Crystal  Space group  Case  Functional  Remark  Defect formation energy [eV]
C₄HfTa₃  I4/mmm  V_{Hf} (q = 0) defect, 32 atoms per supercell, pure elements as reference  r2SCAN  -  5.27
C₄MoSi₃  P1  V_{C} (q = 0) defect (site 2 of 4), 32 atoms per supercell, pure elements as reference  r2SCAN  -  1.65
PtS₃SnTe  Cm  Te_{Sn} (q = 0) defect (site 2 of 2), 24 atoms per supercell, pure elements as reference  PET-OMAD-S (machine-learned potential)  doubtful: it includes the strain energy of another functional's geometry  1.50
Mg2Pd9In  P4/mmm  neutral Mg-on-Pd antisite (site 3 of 4), 24-atom cell, from the pure elements  PET-MAD-S 1.6 (machine-learned potential)  -  -0.86
Co₃IrNb₂  P6₃/mmc  V_{Nb} (q = 0) defect, 36 atoms per supercell, pure elements as reference  PBEsol  -  2.96
PtS₂Se₈Sn₄  P3m1  V_{Se} (q = 0) defect (site 7 of 8), 45 atoms per supercell, pure elements as reference  GAM  doubtful: it includes the strain energy of another functional's geometry  0.46
CHf₄N₅Ti₂  P1  C_{N} (q = 0) defect (site 3 of 5), 24 atoms per supercell, pure elements as reference  r2SCAN+SOC  doubtful: it includes the strain energy of another functional's geometry  1.26
FeMn₃Sc₂  P6₃/mmc  Sc_{Fe} (q = 0) defect, 36 atoms per supercell, pure elements as reference  SevenNet-l3i5 (machine-learned potential)  -  1.25
Au₃Ni₈Sc  R3m  V_{Ni} (q = 0) defect (site 2 of 4), 36 atoms per supercell, pure elements as reference  PET-OMat-S (machine-learned potential)  -  1.08
Ge₂Si₈VW₄  Fmm2  neutral antisite vanadium on the germanium sublattice, 45 atoms per supercell, pure elements as reference  MACE-MPA-0 (machine-learned potential)  -  0.41
SrCa5Zn6  C2/m  neutral Ca vacancy (site 3 of 3), 36-atom cell, from the pure elements  HSE06  doubtful: it includes the strain energy of another functional's geometry  1.62
Cd₃O₁₂Sn₃W  R3  Cd_{Sn} (q = 0) defect, 38 atoms per supercell, pure elements as reference  r2SCAN  -  4.65
AlMg₆O₈  Fm-3m  V_{O} (q = 0) defect (6-fold site), 60 atoms per supercell, pure elements as reference  HSE06  doubtful: it includes the strain energy of another functional's geometry  0.22
CuNbSe₂  P6₃mc  Cuᵢ (q = 0) defect, 32 atoms per supercell, pure elements as reference  optB88-vdW  doubtful: it includes the strain energy of another functional's geometry  1.83
C₅Hf₂NbTi₂  R-3m  Ti_{Nb} (q = 0) defect, 40 atoms per supercell, pure elements as reference  MACE-MPA-0 (machine-learned potential)  -  -0.49
gallium(II) sulfide  C2/m  V_{Ga} (q = 0) defect (site 1 of 3), S-rich limit, 36-atom supercell  HSE06+D3(BJ)  doubtful: it includes the strain energy of another functional's geometry  2.28